{"formula": "rhombohedral ClNSr2", "sg": "R-3m", "xc": "PBE+D3", "calculated band-gap energy [eV]": 1.92}